Compound  Symmetry  System  Method  Remark  Result
Nb₂SnS  Imm2  (010) face, 7.1 Å film  GGA-PBEsol  -  work function 4.30 eV
HfTiSi₂  P2₁/m  (010) face, 7.4 Å film  GGA-PBEsol  -  mean density of states in a window of roughly ±0.2 eV centred on EF 0.602 states/eV per atom
Cu  -  (0001) film, about 15 Å thick, with Ag for the outermost Cu  GGA-PBE  -  mean density of states in a window of roughly ±0.2 eV centred on EF 0.301 states/eV per atom
InAlN2  R3m  neutral Al-on-In antisite, 28-atom cell, from the pure elements  DFT-LDA  doubtful: it includes the strain energy of another functional's geometry  formation enthalpy -2.93 eV